Calculated properties

NbS₂F₂ (space group P1̄, triclinic), at 300 K
functional: r2SCAN+rVV10
frequency at 50% cumulative lattice thermal conductivity: 58 cm^-1
frequency at 90% cumulative lattice thermal conductivity: 128 cm^-1

Pd₂CrO₆ (space group P1̄, triclinic), at 600 K
functional: r2SCAN+rVV10
frequency at 50% cumulative lattice thermal conductivity: 97 cm^-1
frequency at 90% cumulative lattice thermal conductivity: 226 cm^-1